First-principles data

With r2SCAN with HSE06 band edges, we obtain for Br on O's site in ZnInGaO4 [R3m] (on the 3a site with 1 Ga + 3 Zn neighbours at a mean 1.98 Å, in the growth that favours it most, with chemical potentials relative to the elements of -1.44 eV for Br and -3.03 eV for O) (remark: not converged with the cell's size; not checked against measurements) a formation energy with Fermi level at valence band top (charge +1) of -1.21 eV and a formation energy with Fermi level in mid gap of 0.31 eV.